tetragonal TiNb5Sb2 (titanium niobium antimonide) in P-4m2 / DFT-r2SCAN (remark: doubtful) / phonon contribution to the basal-plane electrical resistivity at 300 K: 142.3 μΩ·cm / e-ph resistivity at 300 K (I ∥ c): 113.5 μΩ·cm / λe-ph: 0.886 / electron MFP at 300 K: 1.462 nm
trigonal Rh3P3I5Cl in P31m / r²SCAN+D3(BJ)-ATM+SOC / formation energy from the elements: -0.6 eV per atom
tetragonal Ga2SSe2 in I4_1md / DFT-r2SCAN / calculated band-gap energy: 2.3 eV
tetragonal ordered In0.8Al0.2As in I-4m2 / DFT-HSE06 / electron effective mass m*: 0.05 m_0